## the reaction HCOOH* → HCO* + OH* on Rh(211) precovered with 5.6 Cl per nm², 1.07 nm² cell
harmonic transition-state theory on optB88-vdW//rev-vdW-DF2 results
remark: the same calculation in rev-vdW-DF2 missed its lab check on clean surfaces' barriers; the barrier may be too high, as the path starts above the reactants' lowest state; the layer rearranges into a higher form than its reference, and a lower one may exist
log10(kf/s⁻¹) at 200 °C: 1.6
log10(kf/s⁻¹) at 300 °C: 3.4
log10(kf/s⁻¹) at 400 °C: 4.7
log₁₀(k_−1/s⁻¹), reverse step, per site with θ = 1 for each reacting adsorbate, T = 300 °C: 6.7
log10(sr) at 300 °C, with sr the reactive sticking coefficient without blocking by the layer: -7.8

## barium- and tungsten-codoped HfO2, space group Pbcn (No. 60), cation-site fractions 6.25% Ba and 6.25% W, cell and ions relaxed to zero stress, single Hf28Ba2W2O64 SQS cell
HSE06 on r²SCAN+rVV10 geometries results
remark: not checked against measurements
ΔE relative to the polar Pca2_1 phase: -42.7 meV per formula unit

## monoclinic HfO2 (P21/c), W on Hf's site next to a vacancy of O, charge +2, spin 1, on the O site with 3 Hf at a mean 2.08 Å, about C1 symmetry, nucleus: O with 1 W at 2.02 Å and 3 Hf at 2.19 to 2.32 Å, 2.02 Å from the atom with the most spin
DD-PBE0 on HSE06 geometries results
a_iso(¹⁷O): -4.16 MHz
anisotropic ¹⁷O hyperfine coupling constant b (A∥ = a + 2b): 2.77 MHz
¹⁷O CQ: -2.68 MHz
local spin population from Voronoi analysis: 0.071 electrons

## C (Fd-3m), O on C's site next to a vacancy of C, charge +1, spin 1/2, about Cs symmetry
r²SCAN on HSE06 geometries results
remark: may be spin-contaminated
sum of C atomic spin populations: 0.99 electrons
sum of O atomic spin populations: 0.01 electrons

## low-cristobalite SiO2(101) with 4.9 single silanol groups per square nanometre, reaction O-ZnMe* + H → O-Zn(CH2)* + H2 (hydrogen abstraction by a radical; following O-H* + ZnMe2 → O-ZnMe* + CH4; the grafted Zn is bonded to one O of the surface), in-plane supercell area 1.63 nm²
r²SCAN+rVV10 results
d(H–H) at the TS (bond formed): 0.92 Å
transition-state interatomic distance of the C–H bond broken in the reaction: 1.37 Å
minimum possible magnitude of the imaginary frequency at the saddle point: 967 1/cm

## β-Si3N4(0001) with 6.0 F per nm² alongside 6.0 NH per nm², one impact of a neutral 25 eV Ar atom, θi = 0°, b = 0.15 Å from H at +0.7 Å and 0.52 Å from N at −0.2 Å relative to the top, T_slab = 0 K
r²SCAN molecular dynamics results
remark: the slab is thin for this impact; one trajectory, not a mean
kinetic energy of the retained atoms at the end of the 266 fs run: 4.88 eV
ΔE_pot at end of run (266 fs): 6.68 eV
energy lost to the surrounding solid (modeled as damping) by the end of the simulation at 266 fs: 11.33 eV

## zinc blende ZnSe (F-43m), C-for-Se substitution, net charge -2 per defect, number density 1 x 10^20/cm^3, scattering by free charge carriers excluded
r²SCAN + T-matrix and Boltzmann transport results
remark: this method missed its lab check on dopants that give free carriers
avg. phonon-defect scattering rate (ΔM only, f = 0.5 THz): 0.018 ns⁻¹
avg. phonon-defect scattering rate (ΔM only, f = 1 THz): 0.30 ns⁻¹
avg. phonon-defect scattering rate (ΔM only, f = 1.5 THz): 1.8 ns⁻¹
avg. phonon-defect scattering rate (ΔM only, f = 2 THz): 7.8 ns⁻¹
avg. phonon-defect scattering rate (ΔM only, f = 3 THz): 26 ns⁻¹

## amorphous In-Ga-Zn oxide (In:Ga:Zn = 4:2:3), O atom (bonded to 2 In and 1 Ga; 3.09 Å from the defect) at an O vacancy holding one H (charge -1; as H on metal; the missing O was bonded to 2 In and 1 Ga; nearest metals In at 1.8 Å, In at 1.8 Å, Ga at 2.1 Å, In at 3.1 Å and Ga at 3.2 Å)
HSE06 on r²SCAN geometries results
remark: such values missed their lab check; a learned potential made the glass; it may ionize in a larger cell; metals trap two of the electrons, and in HSE06 such forms are almost never as stable as charge +1
¹⁷O C_Q: 5.37 MHz

## HfSi2 (hafnium disilicide) (Cmcm), C49 (axes c < a < b), (010)-plane shear along [100], relaxed shear with all other stresses zero
r2SCAN results
Cauchy shear stress τ under 21% shear deformation: 15.8 GPa
Cauchy shear stress τ under 22.8% shear deformation: 15.7 GPa

## A-type lanthanum(III) oxide, F-for-O substitution adjacent to an O monovacancy, charge -1, spin 1, on the O site with 6 La at a mean 2.73 Å and the O site with 4 La at a mean 2.39 Å, about Cs symmetry, nucleus: La with 7 O at 2.32 to 2.75 Å, 6.62 Å from the atom with the most spin, mean of 2 alike
HSE06 results
local spin population from Voronoi analysis: 0.004 electrons
d-projected spin magnetization within the atom's PAW sphere: 0.003 electrons
f component of the site's PAW-sphere spin magnetisation: 0.001 electrons

## Si dangling bond backed by two Si and one Ge near the interface of the HfO2/SiO2 stack on Si0.75Ge0.25(001) strained to Si, 0.4 Å into the Si0.75Ge0.25 from interface 1, the upper (001) face of Si0.75Ge0.25 against SiO2, total charge 0, reaction: Si-H + HF → Si-F + H2
r2SCAN results
remark: one path at one site in one model; not checked against measurements
initial-state energy relative to the isolated neutral passivated site and gas-phase HF: -1.00 eV
saddle-point energy measured from the neutral passivated site and a gas-phase HF molecule at infinite separation: 1.22 eV
final-state energy minus the summed energies of the separate neutral passivated site and gas-phase HF molecule: -1.26 eV
ΔE(∞), reactants and products each at infinite separation: -0.99 eV

## cubic yttrium(III) oxide (Ia-3), Al-for-Y substitution, charge +1, spin 1/2, on the Y site with 6 O at a mean 2.28 Å, about C1 symmetry, nucleus: O with 4 Y at 2.23 to 2.36 Å, 2.76 Å from the atom with the most spin
HSE06 results
a_iso(¹⁷O): -13.3 MHz
anisotropic ¹⁷O hyperfine coupling constant b (A∥ = a + 2b): -11.3 MHz
¹⁷O CQ: 1.02 MHz
electric field gradient asymmetry parameter: 0.82
local spin population from Voronoi analysis: 0.064 electrons
s-projected spin magnetization within the atom's PAW sphere: 0.002 electrons